First-principles data

Calculations on MgLa₁₄Bi in No. 123 with DFT-LDA yield an electronic density of states near the Fermi level (within about 0.4 eV) of 1.312 states/eV per atom.
With HSE06 hybrid DFT, we obtain for tin on the arsenic site (Sn_As) (next to 3 As, 2 Mo and 1 V) in VMoAs₄ in No. 8 (1 in 24) an electronic density of states near the Fermi level (within about 0.4 eV) of 0.292 states/eV per atom.